interstitial Cl in amorphous In-Ga-O with an In/Ga atomic ratio of 1/5
functional: HISS
remark: a learned potential made the glass; not checked against measurements; a lower hop is often missed; one hop doesn't show how mobile it is
SD of the lowest hop barrier over sites, Cl hopping at charge -1: 0.78 eV

one H captured at an O vacancy in the amorphous phase of In2O3 (cells of 150 atoms)
functional: HISS
remark: a learned potential made the glass; not checked against measurements; in r2SCAN it would probably ionise first at most sites
σ of the lowest single-hop E_m over sites (H transfer from metal to metal, charge +1): 0.63 eV

interstitial Cl in amorphous Ga-Zn-O with an Ga/Zn atomic ratio of 5/1
functional: DD-PBE0
remark: a learned potential made the glass; not checked against measurements; a lower hop is often missed; one hop doesn't show how mobile it is
SD of the lowest hop barrier over sites, Cl hopping at charge -1: 0.51 eV

V_O+H complex in a-SnZnO with Sn:Zn = 2:1
functional: HISS
remark: a learned potential made the glass; not checked against measurements; in r2SCAN it would probably ionise first at some sites
standard deviation over sites of the lowest single-hop barrier, charge +1, from H on metal to a hydroxyl: 0.64 eV

O-site vacancy in amorphous quaternary In–Sn–Zn–O, In:Sn:Zn = 1:1:1
functional: DD-PBE0
remark: a learned potential made the glass; not checked against measurements
std. dev. over sites of the lowest single-hop barrier for the vacancy to move, charge +2: 0.32 eV

interstitial oxygen in amorphous indium gallium zinc oxide (In:Ga:Zn = 1:2:1)
functional: HSE06 (relaxed in HSE06)
remark: a learned potential made the glass; not checked against measurements; it may sooner change its charge at some sites; a lower hop is often missed
standard deviation over sites of the lowest single-hop barrier (charge -2, the spare oxide ion moves on): 0.33 eV

O-site Cl dopant in amorphous InGaZnO (In/Ga/Zn = 5/1/3)
functional: HSE06 (relaxed in HSE06)
remark: a learned potential made the glass; not checked against measurements; a lower hop is often missed; one hop doesn't show how mobile it is
SD of the lowest hop barrier over sites, Cl hopping at charge +1: 0.70 eV

interstitial F in amorphous In-Ga-Zn oxide (In:Ga:Zn = 1:1:2)
functional: HSE06 (relaxed in HSE06)
remark: a learned potential made the glass; not checked against measurements; a lower hop is often missed; one hop doesn't show how mobile it is
SD of the lowest hop barrier over sites, F hopping at charge -1: 0.35 eV

interstitial O in amorphous Ga-Zn oxide (Ga:Zn = 2:1)
functional: HSE06
remark: a learned potential made the glass; not checked against measurements; a lower hop is often missed
standard deviation over sites of the lowest single-hop barrier (charge -2, the spare oxide ion moves on): 0.39 eV

interstitial H in amorphous In-Ga-Mg oxide (In:Ga:Mg = 1:1:1)
functional: HSE06 (relaxed in HSE06)
remark: a learned potential made the glass; not checked against measurements
σ over sites of the lowest single-hop barrier, proton hopping to another O, charge +1: 0.30 eV

V_O+H complex in a-SnZnO with Sn:Zn = 1:1
functional: HISS
remark: a learned potential made the glass; not checked against measurements; only 4 of 12 sites gave a value
σ of the lowest single-hop E_m over sites (H transfer from metal to metal, charge +1): 0.56 eV

F interstitial in amorphous InGaZnO4 (cooling rate 3 K/ps)
functional: r2SCAN
remark: a learned potential made the glass; not checked against measurements; a lower hop is often missed; one hop doesn't show how mobile it is
SD of the lowest hop barrier over sites, F hopping at charge -1: 0.39 eV